{"formula": "monoclinic Mg16ReSb7N24", "sg": "Pm", "case": "NM calculation", "xc": "r2SCANh", "ρ [g/cm^3]": 4.54}
{"formula": "InI", "sg": "Cmcm", "xc": "r2SCAN+rVV10", "ρ [g/cm^3]": 5.58, "E_hull (compound itself excluded from the hull) [meV per atom]": -50, "crystal binding energy relative to isolated atoms [eV per atom]": 2.57, "measured": "density 5.32 g/cm³, cohesive energy 2.35 eV per atom"}
{"formula": "monoclinic Sc2O2Se", "sg": "P21/m", "case": "scandium-site chromium (Cr_Sc)", "xc": "derived from HSE06, and from the study of a defect (r2SCAN, against HSE06's band edges)", "energy separation between the chromium acceptor level and the closer band edge [eV]": 1.18}
{"formula": "hexagonal Ca2Mo3As3", "sg": "P-6m2", "xc": "r2SCAN", "formation enthalpy [eV per atom]": -0.8}
{"formula": "monoclinic KBiS2", "sg": "C2/c", "xc": "PBEsol", "formation enthalpy [eV per atom]": -0.8}
{"formula": "orthorhombic ThTcCoSi2", "sg": "Cccm", "xc": "r2SCAN", "shear modulus μ [GPa]": 70, "E [GPa]": 181}
{"formula": "Rb4Sr2ZrNbO7N", "sg": "Pc", "xc": "an estimate of Ce³⁺'s light (r2SCAN+U ΔSCF and a learned potential's force constants)", "predicted Stokes shift ΔS of the Ce³⁺ activator [eV]": 0.41, "estimated bandwidth of each component of the Ce³⁺ emission doublet at 300 K [meV]": 263}
{"formula": "monoclinic Cd2HfSiO6", "sg": "P21/c", "xc": "r2SCAN", "ρ [g/cm^3]": 8.17, "E_hull (compound itself excluded from the hull) [meV per atom]": 116, "crystal binding energy relative to isolated atoms [eV per atom]": 5.50}
{"formula": "trigonal Na3Bi4Te8(01-15) slab", "sg": "P-3m1", "xc": "r2SCAN+rVV10", "electron work function [eV]": 4.7}
{"formula": "orthorhombic HfZrNi2", "sg": "Pmc21", "xc": "r2SCAN", "shear modulus μ [GPa]": 37, "E [GPa]": 103}
{"formula": "rhombohedral NaBiSe2", "sg": "R-3m", "xc": "an optimally tuned hybrid (PBE-based, with a spin-orbit correction)", "calculated energy difference ΔE_g between the smallest direct and fundamental band gaps using the optimally tuned (OT) hybrid [eV]": 0.07}
{"formula": "orthorhombic Sr2NF", "sg": "Pnma", "xc": "r2SCAN", "total magnetic moment per atom [μ_B/atom]": 0.0}